DFT results

According to r2SCAN+rVV10, LuCoC₂ (lutetium cobalt carbide) in Amm2 has a bulk modulus of 194 GPa.
At the r2SCAN level, CoNiSi4 in R-3m shows a bulk modulus of 188 GPa.